Sr2PdAu4Sn3 in P-4m2 by DFT-r2SCAN => mean Bader basin volume (Sr) 19.9 Å³, mean Bader basin volume (Pd) 22.0 Å³, mean Bader basin volume (Au) 27.1 Å³, mean Bader basin volume (Sn) 23.4 Å³
Cu4Ag3 in I4/mmm by DFT-r2SCAN => mean Bader charge (Cu) 0.03 e, mean Bader charge (Ag) -0.03 e
K2AgCdBr6 in P21/c by r2SCAN+rVV10 => formation energy -1.18 eV/atom
NaLuFeO3 in Cmcm, No. 63 by r2SCAN+U => electron mass (along b) 0.60 m_e, electron mass (along a) 0.69 m_e, electron mass (along c) 0.80 m_e
Y6InSe5 in C2/m, No. 12 by r2SCAN+rVV10 => colour CIELAB (L*) 69, colour CIELAB (a*) 0.00, colour CIELAB (b*) 4, colour CIELAB (C*) 4
CaRuBO5 in C2/c, No. 15 by r2SCAN shifted to the HSE06 gap => refractive index at 589 nm (along b) 3.06, refractive index at 589 nm (nearly perpendicular to the bc plane) 3.32, refractive index at 589 nm (at 3° from c) 3.94
ordered Zr1.5Ti0.5As in Immm, No. 71 by DFT-r2SCAN => states at the Fermi level per eV per atom of its element (Zr 4d) 0.51, states at the Fermi level per eV per atom of its element (Ti 3d) 0.51, states at the Fermi level per eV per atom of its element (As 4s) 0.006, states at the Fermi level per eV per atom of its element (As 4p) 0.056
RuIrB2 in P-6m2 by DFT-r2SCAN => reflectance (450 nm) 39 %, reflectance (550 nm) 44 %, reflectance (633 nm) 45 %, reflectance (650 nm) 45 %